First-principles data

| compound | space group | method | momentum-space separation Δk of the Weyl nodes nearest the Fermi energy from HSE06 [Å⁻¹] | log₁₀(n_e/cm⁻³) at 300 K from HSE06 |
|---|---|---|---|---|
| chalcopyrite ZnGeSb2 | I-42d | HSE06 with spin-orbit coupling | 0.00 | 15.1 |